TmNd3Tl4S8 (No. 166)
functional: r²SCAN+rVV10
nearest-neighbour bond length d(Tm–S): 2.74 Å
nearest-neighbour bond length d(Nd–S): 2.83 Å
nearest-neighbour bond length d(Tl–S): 3.20 Å

Zn17HfLa (No. 160)
functional: r2SCAN
mean Bader atomic volume of lanthanum: 21.4 Å^3
mean Bader atomic volume of hafnium: 17.6 Å^3
mean Bader atomic volume of zinc: 14.9 Å^3